Calculated properties

Ta2CN in No. 8 was studied in DFT (PBEsol), where its mass density equals 14.73 g/cm³, its nearest-neighbor distance averaged over all atoms equals 2.219 angstrom, its lattice constant a equals 5.948 angstrom, its b-axis lattice constant equals 11.42 angstrom, its c equals 5.944 angstrom and its lattice angle β of the conventional cell equals 120.0 degrees.

Within DFT (PBEsol), SnPb in No. 225 is found to have a mass density of 8.982 g/cm³, a nearest-neighbor distance averaged over all atoms of 3.112 angstrom, a lattice constant a of 6.223 angstrom and a ⟨d⟩ from the Pb site to its 6 NNs of 3.112 angstrom.

Cd2SSe in No. 166 was studied in DFT (PBE), where its mass density equals 6.323 g/cm³, its nearest-neighbor distance averaged over all atoms equals 2.787 angstrom, its lattice constant a equals 3.963 angstrom, its c equals 19.45 angstrom and its ⟨d⟩ from the Cd site to its 6 NNs equals 2.805 angstrom.

MoSSe in No. 164 was studied in rev-vdW-DF2, where its mass density equals 6.055 g/cm³, its nearest-neighbor distance averaged over all atoms equals 2.467 angstrom, its lattice constant a equals 3.225 angstrom, its c equals 12.60 angstrom and its ⟨d⟩ from the Mo site to its 6 NNs equals 2.494 angstrom.